Relaxed structures from a DFT study of F on S's site next to N on S's site in MoS2 (P63/mmc); 2H polytype, at the measured lattice

They can include metastable forms, forms that only their symmetry keeps from distorting, and reference structures, such as a clean host or a free molecule. Many lattices were held, and may come from another functional. Learned potentials proposed many of the starting structures, and made any amorphous part.

A supercell with the defect (1 F, 24 Mo, 1 N and 46 S atoms, charge -1, net moment 1 μB), relaxed in r2SCAN:
72
Lattice="0 10.9777 0 9.507 -5.4889 0 -3.169 0 -12.324" pbc="T T T"
F 3.449 -1.994 -10.817
S 6.333 -1.835 -10.811
S 1.581 0.843 -10.76
S -1.59 0.908 -10.778
S 4.738 0.87 -10.812
S 0.002 3.647 -10.8
S 3.164 3.632 -10.798
S 6.339 3.65 -10.799
S -1.566 6.411 -10.8
S 1.61 6.43 -10.81
S 4.744 6.402 -10.808
S 0.052 9.176 -10.758
Mo 4.67 -0.988 -9.305
Mo 6.334 1.811 -9.257
Mo -1.585 4.577 -9.256
Mo 1.589 4.573 -9.255
Mo 4.742 4.563 -9.254
Mo 3.179 7.424 -9.303
Mo 6.318 -3.657 -9.245
Mo -0.012 1.832 -9.226
Mo 3.164 1.799 -9.244
Mo 0.021 7.326 -9.241
Mo -1.602 10.055 -9.225
Mo 1.586 -0.924 -9.137
N 3.141 -1.817 -8.349
S 6.27 -1.803 -7.718
S 4.742 0.819 -7.724
S -1.609 0.919 -7.684
S 3.165 3.643 -7.702
S 6.311 3.638 -7.687
S -0.003 3.678 -7.687
S -1.581 6.402 -7.704
S 1.652 6.446 -7.722
S 4.688 6.442 -7.717
S 1.583 0.924 -7.639
S -0.013 9.132 -7.637
S 6.338 -3.653 -4.639
S 1.592 -0.911 -4.635
S 4.75 -0.911 -4.637
S 7.925 -0.909 -4.639
S 0.002 1.835 -4.635
S 3.173 1.833 -4.634
S 6.34 1.834 -4.635
S 1.589 4.582 -4.634
S 4.756 4.581 -4.635
S 7.925 4.58 -4.635
S 0.006 7.325 -4.635
S 3.172 7.332 -4.634
Mo 7.924 -4.566 -3.082
Mo 3.174 -1.822 -3.074
Mo 6.341 -1.823 -3.086
Mo 1.588 0.92 -3.081
Mo 4.757 0.917 -3.079
Mo 7.927 0.919 -3.083
Mo 0.003 3.666 -3.082
Mo 3.173 3.664 -3.081
Mo 6.341 3.664 -3.082
Mo 1.59 6.411 -3.079
Mo 4.756 6.412 -3.081
Mo 0.005 9.155 -3.081
S 6.341 -3.649 -1.527
S 1.586 -0.908 -1.523
S 4.763 -0.911 -1.521
S 7.922 -0.911 -1.528
S 0.001 1.836 -1.527
S 3.172 1.834 -1.525
S 6.341 1.833 -1.527
S 1.587 4.579 -1.527
S 4.756 4.58 -1.528
S 7.924 4.58 -1.528
S 0.002 7.324 -1.527
S 3.174 7.325 -1.522

A supercell with the defect (1 F, 24 Mo, 1 N and 46 S atoms, charge -1, net moment 1 μB), relaxed in HSE06:
72
Lattice="0 10.9777 0 9.507 -5.4889 0 -3.169 0 -12.324" pbc="T T T"
F 3.471 -2.002 -10.81
S 6.335 -1.834 -10.792
S -1.591 0.91 -10.758
S 4.74 0.876 -10.795
S 0 3.649 -10.782
S 3.165 3.636 -10.783
S 6.338 3.654 -10.781
S -1.567 6.413 -10.784
S 1.608 6.428 -10.794
S 4.746 6.403 -10.789
S 1.575 0.847 -10.738
S 0.047 9.181 -10.738
Mo 4.669 -0.983 -9.308
Mo 6.336 1.814 -9.257
Mo -1.585 4.582 -9.254
Mo 1.59 4.573 -9.255
Mo 4.74 4.565 -9.252
Mo 3.177 7.428 -9.306
Mo 6.318 -3.654 -9.242
Mo -0.015 1.836 -9.222
Mo 3.168 1.806 -9.245
Mo 0.019 7.324 -9.243
Mo -1.607 10.06 -9.222
Mo 1.583 -0.921 -9.128
N 3.136 -1.812 -8.366
S 6.267 -1.796 -7.736
S 4.743 0.821 -7.742
S -1.611 0.922 -7.697
S 1.585 0.936 -7.651
S 3.165 3.645 -7.717
S 6.308 3.639 -7.702
S -0.004 3.682 -7.702
S -1.581 6.405 -7.719
S 1.654 6.447 -7.741
S 4.683 6.446 -7.734
S -0.022 9.129 -7.65
S 6.339 -3.656 -4.623
S 1.592 -0.913 -4.619
S 4.752 -0.913 -4.62
S 7.926 -0.911 -4.622
S 0.002 1.833 -4.619
S 3.174 1.831 -4.619
S 6.34 1.831 -4.619
S 1.589 4.579 -4.619
S 4.756 4.578 -4.619
S 7.925 4.578 -4.619
S 0.007 7.322 -4.62
S 3.172 7.328 -4.618
Mo 7.924 -4.57 -3.082
Mo 3.174 -1.825 -3.076
Mo 6.341 -1.826 -3.086
Mo 1.588 0.917 -3.082
Mo 4.758 0.915 -3.08
Mo 7.928 0.917 -3.083
Mo 0.003 3.663 -3.083
Mo 3.173 3.661 -3.082
Mo 6.341 3.661 -3.082
Mo 1.591 6.408 -3.08
Mo 4.757 6.409 -3.082
Mo 0.005 9.152 -3.082
S 6.341 -3.653 -1.545
S 1.587 -0.91 -1.541
S 4.762 -0.914 -1.54
S 7.924 -0.913 -1.545
S 0.001 1.834 -1.545
S 3.173 1.831 -1.543
S 6.342 1.831 -1.544
S 1.588 4.577 -1.544
S 4.757 4.577 -1.544
S 7.925 4.577 -1.545
S 0.003 7.322 -1.544
S 3.175 7.322 -1.54

A supercell with the defect (1 F, 24 Mo, 1 N and 46 S atoms, charge -1, net moment 1 μB), relaxed in PBEsol:
72
Lattice="0 10.9777 0 9.507 -5.4889 0 -3.169 0 -12.324" pbc="T T T"
F 3.486 -2.017 -10.825
S 6.344 -1.843 -10.809
S 1.572 0.839 -10.756
S -1.592 0.902 -10.774
S 4.737 0.87 -10.807
S 0.001 3.642 -10.797
S 3.161 3.624 -10.791
S 6.337 3.645 -10.796
S -1.566 6.41 -10.794
S 1.605 6.422 -10.804
S 4.75 6.388 -10.805
S 0.046 9.177 -10.752
Mo 4.676 -0.996 -9.311
Mo 6.331 1.808 -9.256
Mo -1.583 4.573 -9.256
Mo 1.585 4.567 -9.254
Mo 4.742 4.554 -9.252
Mo 3.184 7.416 -9.308
Mo 6.32 -3.664 -9.244
Mo -0.015 1.829 -9.224
Mo 3.155 1.791 -9.24
Mo 0.018 7.327 -9.237
Mo -1.607 10.051 -9.223
Mo 1.582 -0.925 -9.138
N 3.14 -1.823 -8.372
S 6.275 -1.806 -7.724
S 4.742 0.81 -7.73
S -1.611 0.914 -7.684
S 3.161 3.636 -7.704
S 6.309 3.631 -7.687
S -0.004 3.675 -7.687
S -1.583 6.399 -7.706
S 1.655 6.44 -7.728
S 4.688 6.431 -7.723
S 1.573 0.919 -7.643
S -0.018 9.134 -7.641
S 6.338 -3.647 -4.636
S 1.59 -0.903 -4.629
S 4.752 -0.904 -4.632
S 7.926 -0.903 -4.636
S 0.003 1.84 -4.632
S 3.172 1.838 -4.631
S 6.34 1.84 -4.632
S 1.59 4.588 -4.63
S 4.756 4.586 -4.631
S 7.926 4.585 -4.632
S 0.008 7.332 -4.632
S 3.171 7.335 -4.628
Mo 7.924 -4.561 -3.083
Mo 3.174 -1.816 -3.073
Mo 6.342 -1.817 -3.085
Mo 1.588 0.927 -3.079
Mo 4.757 0.923 -3.079
Mo 7.928 0.925 -3.084
Mo 0.003 3.672 -3.082
Mo 3.173 3.668 -3.08
Mo 6.341 3.669 -3.082
Mo 1.59 6.417 -3.077
Mo 4.757 6.417 -3.081
Mo 0.005 9.161 -3.08
S 6.341 -3.645 -1.532
S 1.587 -0.902 -1.525
S 4.762 -0.904 -1.526
S 7.924 -0.903 -1.533
S 0 1.843 -1.53
S 3.173 1.839 -1.527
S 6.342 1.838 -1.53
S 1.588 4.584 -1.529
S 4.757 4.585 -1.53
S 7.924 4.586 -1.531
S 0.002 7.329 -1.529
S 3.175 7.331 -1.524

A supercell with the defect (1 F, 24 Mo, 1 N and 46 S atoms, charge -1, net moment 1 μB), relaxed in RPBE:
72
Lattice="0 10.9777 0 9.507 -5.4889 0 -3.169 0 -12.324" pbc="T T T"
F 3.444 -1.992 -10.852
S 6.339 -1.839 -10.822
S 1.578 0.841 -10.772
S -1.59 0.904 -10.789
S 4.739 0.872 -10.82
S 0.003 3.644 -10.811
S 3.162 3.627 -10.805
S 6.339 3.647 -10.81
S -1.566 6.41 -10.808
S 1.606 6.422 -10.818
S 4.747 6.393 -10.819
S 0.05 9.174 -10.769
Mo 4.675 -0.99 -9.305
Mo 6.332 1.81 -9.253
Mo -1.583 4.573 -9.253
Mo 1.587 4.569 -9.251
Mo 4.743 4.558 -9.251
Mo 3.18 7.415 -9.302
Mo 6.32 -3.661 -9.244
Mo -0.012 1.829 -9.223
Mo 3.159 1.794 -9.238
Mo 0.019 7.326 -9.236
Mo -1.603 10.051 -9.222
Mo 1.584 -0.925 -9.138
N 3.142 -1.823 -8.338
S 6.273 -1.806 -7.705
S 4.742 0.814 -7.709
S -1.609 0.916 -7.669
S 3.164 3.638 -7.686
S 6.311 3.635 -7.67
S -0.004 3.674 -7.67
S -1.582 6.399 -7.687
S 1.653 6.441 -7.707
S 4.69 6.436 -7.703
S 1.578 0.918 -7.625
S -0.013 9.133 -7.624
S 6.338 -3.649 -4.653
S 1.592 -0.907 -4.651
S 4.751 -0.907 -4.653
S 7.926 -0.906 -4.653
S 0.007 7.329 -4.65
S 3.172 7.336 -4.651
S 0.002 1.839 -4.649
S 3.173 1.836 -4.649
S 6.34 1.837 -4.65
S 1.589 4.585 -4.648
S 4.756 4.585 -4.65
S 7.925 4.584 -4.649
Mo 7.924 -4.563 -3.083
Mo 3.174 -1.818 -3.077
Mo 6.341 -1.819 -3.087
Mo 1.588 0.924 -3.082
Mo 4.757 0.92 -3.081
Mo 7.927 0.923 -3.085
Mo 0.003 3.67 -3.083
Mo 3.173 3.667 -3.082
Mo 6.341 3.667 -3.083
Mo 1.591 6.415 -3.081
Mo 4.756 6.416 -3.084
Mo 0.006 9.159 -3.083
S 6.34 -3.646 -1.516
S 1.587 -0.904 -1.512
S 4.762 -0.908 -1.51
S 7.923 -0.906 -1.516
S 0.001 1.84 -1.516
S 3.173 1.836 -1.514
S 6.341 1.836 -1.515
S 1.588 4.583 -1.516
S 4.757 4.584 -1.517
S 7.925 4.583 -1.517
S 0.003 7.327 -1.516
S 3.175 7.329 -1.512
